When Sb_Te in a sheet of As2SeTe2 (1-in-24 replacement) is calculated with DFT-PBEsol, the electron work function is 4.93 eV.

We ran MACE-MPA-0 (machine-learned potential) on Sb_Te in HfSe3TaTe (No. 156) (1-in-4 replacement) (remark: doubtful: it includes the strain energy of another functional's geometry) and found that its substitutional energy is 1.04 eV.